At the Meep, on r2SCAN level, ReRuB4 (P-6m2) shows a wire-grid extinction ratio (ER) at λ = 248 nm of 39.7 dB and a pass-axis transmittance of the wire grid at 248 nm of 41 %.
At the Meep, on r2SCAN with the gap of HSE06 level, CaLaAgSeS2 (R3m) shows a wire-grid extinction ratio (ER) at λ = 248 nm of 34.4 dB and a pass-axis transmittance of the wire grid at 248 nm of 43 %.